DFT results

When the (110) surface of Zr4TiN5 [I4/m] (5.0 Å film) is calculated with DFT (PBEsol), the D(E) averaged from about 0.2 eV below to about 0.2 eV above EF is 0.464 states/eV per atom.
We ran HSEsol on a substitutional Mg impurity at the Li site in rhombohedral LiSr3TaO6 [#167] (substitution level 1/4) (remark: doubtful) and found that its net spin magnetic moment per cell is 0.250 μB and its maximum site-projected spin moment is 0.027 μB.
When a substitutional Ru impurity at the Os site in tetragonal CsRb2OsO4 [#119] (substitution level 1/4) is calculated with r2SCAN+D3(BJ) (remark: doubtful: the cell's symmetry or starting geometry may have kept it from a lower structure), the D(E) averaged from about 0.4 eV below to about 0.4 eV above EF is 0.363 states/eV per atom and the spin polarization P close to the Fermi level is 90.76 %.
We ran optB88-vdW on monoclinic Zr2IrZn (010) [#11] (t_film = 6.5 Å) and found that its D(E) averaged from about 0.2 eV below to about 0.2 eV above EF is 0.788 states/eV per atom.
We ran r2SCAN+rVV10 on hexagonal Pd6Ge2As (10-10) [#189] (t_film = 11.9 Å) and found that its D(E) averaged from about 0.2 eV below to about 0.2 eV above EF is 0.273 states/eV per atom.
We ran DFT-LDA on cubic ZrIn6 [#225] and found that its D(E) averaged from about 0.4 eV below to about 0.4 eV above EF is 0.525 states/eV per atom.
We ran DFT (r2SCAN) on monoclinic CuAlSTe (010) [#9] (t_film = 4.0 Å) and found that its specific surface energy is 0.35 J/m2.
When a substitutional Au impurity at the Ag site (next to 10 Ag and 2 Ni) in tetragonal NiAg8 [#139] (substitution level 1/24) is calculated with r2SCAN+SOC (remark: doubtful: it includes the strain energy of another functional's geometry), the substitution energy E_sub is -0.29 eV.
We ran r2SCAN+D3(BJ) on monoclinic ZrTiNb2I12 [#12] (remark: doubtful) and found that its magnetic moment per atom is 0.05 μB per atom.
When rhombohedral Fe4Ni3 [#160] is calculated with EAM (force field), the bulk elastic modulus is 167 GPa.
When a substitutional In impurity at the Au site in orthorhombic Co2AuSn [#47] (doped with 12.5% indium and biaxially strained by +1% in the (100) plane (tetragonal {110})) is calculated with DFT (PBEsol), the D(E) averaged from about 0.4 eV below to about 0.4 eV above EF is 1.068 states/eV per atom, the spin polarization P close to the Fermi level is -38.46 %, the net spin magnetic moment per cell is 7.675 μB and the maximum site-projected spin moment is 0.562 μB.
When the (11-20) surface of SrLa2P [R3m] (4.1 Å film) is calculated with DFT (r2SCAN), the workfunction is 2.42 eV.
We ran DFT (PBEsol) on the (110) surface of Mg4La5Al [P4/mmm] (10.9 Å film) and found that its workfunction is 3.25 eV.
We ran mBEEF on orthorhombic ZrPdSb (001) [#62] (t_film = 4.0 Å) and found that its workfunction is 3.95 eV.
When triclinic FeCo2NiPd [#2] is calculated with PET-OMat-S (machine-learned potential), the bulk elastic modulus is 156 GPa.
We ran DD-RSH-CAM on Ir substituting for V in CaV2O5 [Pmmn] (1 in 8) and found that its net spin magnetic moment per cell is 0.000 μB.
When orthorhombic Ca3MgIn (001) [#63] (t_film = 10.9 Å) is calculated with DFT (PBEsol), the workfunction is 3.11 eV.
We ran MACE-MPA-0 (machine-learned potential) on rhombohedral Mg2LaZn2Sn2 [#166] and found that its elastic modulus C44 is 20.83 GPa, its Poisson's ratio (Voigt–Reuss–Hill average) is 0.403, its polycrystalline longitudinal sound velocity is 3.389 km/s, its polycrystalline shear wave velocity is 1.368 km/s and its elastic Debye temperature θD is 162.1 K.
We ran DFT (r2SCAN) on rhombohedral Sr2AsCl (11-20) [#166] (t_film = 4.5 Å) and found that its CBM depth below vacuum is 2.11 eV.
When a substitutional Zn impurity at the Al site (next to 3 P and 1 Sb) in trigonal Ga3AlP3Sb [#156] (substitution level 1/6) is calculated with hybrid DFT (HSE06), the calculated largest eigenvalue gap in the neighborhood of the Fermi level is 0.347 eV and the calculated HOMO-LUMO energy gap ΔEHL is 0.000 eV.
In the lab, GaP (F-43m) shows a band gap of 2.26 eV (approximate). We ran HSE12 on zinc-blende gallium(III) phosphide [#216] and found that its calculated largest eigenvalue gap in the neighborhood of the Fermi level is 2.513 eV and its calculated HOMO-LUMO energy gap ΔEHL is 2.513 eV.
We ran DFT (PBEsol) on Br substituting for O in Fe2O3 [R-3c] (1 in 24) (remark: doubtful) and found that its substitution energy E_sub is 5.28 eV.
When tetragonal BaMgAu (101) [#129] (t_film = 11.9 Å) is calculated with DFT (PBEsol), the workfunction is 3.43 eV.
We ran MACE-MPA-0 (machine-learned potential) on tetragonal ScRhPtIn [#119] and found that its average volume per atom is 17.2 Å³ per atom.